* ordered K0.5Na0.5F (P4/mmm): PBE energy of mixing ΔE_mix (reference states: NaF and KF, both in space group Fm-3m) 77.05 meV atom⁻¹